- the gas-phase reaction Rh(allyl)(C2H4)2 → Rh(C2H4)2 + allyl: r²SCAN-D4//PBE0-D3(BJ) (remark: not checked against measurements) DH_298 (bond dissociation enthalpy) 255.6 kJ/mol
- gas-phase reaction AlMe2Cl(py) → AlMe2Cl + pyridine, py: pyridine: ωB97M(2)//PBE0-D3(BJ) (remark: this method missed its lab check) DH_298 (bond dissociation enthalpy) 126.2 kJ/mol